Calculated properties

Chevrel-phase Mo₃S₄ was studied in r2SCAN+rVV10, where its density equals 5.20 g/cm³, its energy above competing phases equals 65 meV/atom, its cohesive energy equals 5.11 eV/atom and its states at Fermi level equals 0.55 per eV per atom. When it is measured, the density is 5.2 g/cm³ (X-ray density from lattice parameters).

Ti₈Al₂₄C [R3m, #160] (no spin) was studied in DFT (r2SCAN), where its density equals 3.41 g/cm³, its cohesive energy equals 4.28 eV/atom and its states at Fermi level equals 0.484 per eV per atom.

Within DFT (r2SCAN), Fe₈Ir [R-3, #148] is found to have a density of 9.71 g/cm³, an energy above competing phases of 2 meV/atom, a cohesive energy of 5.02 eV/atom and a states at Fermi level of 0.64 per eV per atom.

Na₄HfSe₄ [P4₂/nmc, #137] was studied in r2SCAN+rVV10, where its density equals 4.04 g/cm³, its energy above competing phases equals 81 meV/atom and its cohesive energy equals 3.80 eV/atom.

Within DFT (r2SCAN), La2PdGe [P21/m] is found to have a density of 7.03 g/cm³, an energy above competing phases of 46 meV/atom, a cohesive energy of 4.85 eV/atom and a states at Fermi level of 0.37 per eV per atom.

Within DFT (r2SCAN), Mg2Ir5AlB2 [P4/mbm] is found to have a density of 13.66 g/cm³, an energy above competing phases of -55 meV/atom, a cohesive energy of 6.17 eV/atom and a states at Fermi level of 0.25 per eV per atom.

Within DFT (r2SCAN), NaYSe₂ [R-3m, #166] is found to have a density of 4.37 g/cm³, an energy above competing phases of -147 meV/atom and a cohesive energy of 4.56 eV/atom.

Within DFT (r2SCAN), Ca₂TiWO₆ [P2₁/c, #14] is found to have a density of 5.87 g/cm³, an energy above competing phases of 84 meV/atom, a cohesive energy of 6.40 eV/atom and a states at Fermi level of 0.26 per eV per atom.

MgAu5 [P-62m] was studied in DFT (r2SCAN), where its density equals 16.01 g/cm³, its energy above competing phases equals 20 meV/atom, its cohesive energy equals 3.40 eV/atom and its states at Fermi level equals 0.26 per eV per atom.

CdSnSbAs [Cc, #9] was studied in r2SCAN+rVV10, where its density equals 5.72 g/cm³, its energy above competing phases equals 9 meV/atom and its cohesive energy equals 2.77 eV/atom.

Zn₂Sb₂O₇ [C2/c, #15] was studied in DFT (r2SCAN), where its density equals 5.18 g/cm³, its energy above competing phases equals 177 meV/atom and its cohesive energy equals 3.97 eV/atom.

TmCoSi [Pnma] was studied in DFT (r2SCAN), where its density equals 8.85 g/cm³, its energy above competing phases equals 9 meV/atom and its states at Fermi level equals 0.63 per eV per atom.

Pb2IrO6 [Pnnm] was studied in DFT (r2SCAN), where its density equals 9.11 g/cm³, its energy above competing phases equals 31 meV/atom, its cohesive energy equals 4.28 eV/atom and its states at Fermi level equals 0.11 per eV per atom.

BaAg₄As₂ [R-3m, #166] was studied in DFT (r2SCAN), where its density equals 7.68 g/cm³, its energy above competing phases equals 25 meV/atom, its cohesive energy equals 3.15 eV/atom and its states at Fermi level equals 0.08 per eV per atom.

Within r2SCAN+rVV10, CuGa₂Te₄ [I-42m, #121] is found to have a density of 5.89 g/cm³, an energy above competing phases of 39 meV/atom, a cohesive energy of 3.17 eV/atom and a states at Fermi level of 0.48 per eV per atom.

Pd₃CuGa₄ [R3, #146] was studied in DFT (r2SCAN), where its density equals 9.48 g/cm³, its energy above competing phases equals 7 meV/atom, its cohesive energy equals 3.95 eV/atom and its states at Fermi level equals 0.16 per eV per atom.